When rhombohedral Dy3HfNa3S8 (space group No. 166) is calculated with r²SCAN, the NN Hf–S separation is 2.58 Å, the NN Dy–S separation is 2.72 Å and the NN Na–S separation is 2.89 Å. We ran r²SCAN on orthorhombic Ag5La6Mg (space group No. 71) and found that its Fermi-level density of states is 0.80 per eV per atom.